| compound | space group | measured | method | result |
|---|---|---|---|---|
| ordered Hf₀.₅Ti₀.₅S₂ | C2/m, no. 12 | - | HSE06 hybrid DFT | calculated minimum direct energy gap 1.14 eV; calculated band gap including spin-orbit coupling 1.08 eV; calculated smallest same-k valence-to-conduction gap with SOC 1.08 eV |
| indium oxide In₂O₃ | P6₃/mmc, no. 194 | In2O3 (cubic, Ia-3): band gap 2.8 eV | HSE06 hybrid DFT | calculated band gap Eg 2.17 eV |
| barium neptunium zirconium oxide Ba₄NpZr₃O₁₂ | Im3̄m, no. 229 | - | HSE06 hybrid DFT | calculated band gap Eg 3.23 eV |
| C₆H₄Cl₂N₂NiO | P2/c, no. 13 | - | r2SCAN+rVV10 | electric field gradient (EFG) Vzz at nickel nuclei 1.02 ×10²¹ V/m²; EFG asymmetry parameter η at the Ni site 0.91; magnitude of e²qQ/h at the Ni site 4.01 MHz; highest NQR transition frequency for Ni 2.26 MHz; electric field gradient (EFG) Vzz at oxygen nuclei 19.7 ×10²¹ V/m²; EFG asymmetry parameter η at the O site 0.33 |
| cesium calcium cadmium bromide Cs₂CaCdBr₆ | P3̄m1, no. 164 | - | r2SCAN+rVV10 | energy spacing of the two uppermost valence bands 0.00 eV |
| silver niobium sulfide AgNbS₃ | P1̄, no. 2 | - | r2SCAN+rVV10 | electric field gradient (EFG) Vzz at silver nuclei 6.71 ×10²¹ V/m²; EFG asymmetry parameter η at the Ag site 0.74; electric field gradient (EFG) Vzz at niobium nuclei 6.43 ×10²¹ V/m²; EFG asymmetry parameter η at the Nb site 0.76; magnitude of e²qQ/h at the Nb site 49.8 MHz; highest NQR transition frequency for Nb 7.89 MHz |
| intermetallic Ca₂Zn₂In | Cmmm, no. 65 | - | r2SCAN meta-GGA | electric field gradient (EFG) Vzz at calcium nuclei -0.58 ×10²¹ V/m²; EFG asymmetry parameter η at the Ca site 0.48; magnitude of e²qQ/h at the Ca site 0.576 MHz; highest NQR transition frequency for Ca 0.121 MHz; electric field gradient (EFG) Vzz at zinc nuclei 6.40 ×10²¹ V/m²; EFG asymmetry parameter η at the Zn site 0.42 |
| lead titanium oxide PbTiO₃ | P2₁/m, no. 11 | - | r2SCAN+rVV10 | lead 6s occupation number per atom 1.7; VBM-referenced center of mass of the occupied Pb 6s partial DOS -5.63 eV; lead 6p occupation number per atom 1.0; VBM-referenced center of mass of the occupied Pb 6p partial DOS -3.08 eV; titanium 3d occupation number per atom 2.0; VBM-referenced center of mass of the occupied Ti 3d partial DOS -3.20 eV |
| As₂CeO₈Sr | I4̄, no. 82 | - | r2SCAN shifted to the HSE06 gap | long-wavelength index of refraction 2.07; high-frequency dielectric constant 4.27; index of refraction at 589 nm 2.22; long-wavelength Δn 0.002; optical birefringence at 589 nm 0.011; Abbe number 5.8 |
| sodium barium tantalum sulfide NaBaTaS₄ | P2₁/c, no. 14 | - | r2SCAN+rVV10 | convex hull distance ΔE_hull 0.0 meV per atom; atomisation energy per atom 5.08 eV atom⁻¹; mass density 4.23 g/cm3; E_form (SOC) -1.649 eV atom⁻¹ |
| 1T-NiTe₂ | - | - | r2SCAN+rVV10 | absorption cross section per unit volume of a small sphere in water from 400 to 700 nm 21 μm²/μm³; absorption cross section per unit volume of a small sphere in water from 700 to 1350 nm 3.9 μm²/μm³ |
| InO₆RaSbSr | F4̄3m, no. 216 | - | r2SCAN meta-GGA | formation energy from the elements -2.34 eV atom⁻¹ |